When Mg/Hf co-substituted AlN in the layered hexagonal phase, kept flat, with cation-site fractions of 16.7% and 16.7%, respectively (Al32Mg8Hf8N48 SQS supercell, one configuration, coherent with wurtzite (0001) at 0% biaxial strain) is calculated with r2SCAN+rVV10, the N effective coordination number is 3.6 and the mean bond length of nitrogen atoms is 1.894 angstrom.